Calculated properties

anatase-type O2Zr (I4_1/amd) was studied in r²SCAN, where its ΔE (vs. P3121 phase) equals -354.6 meV per atom.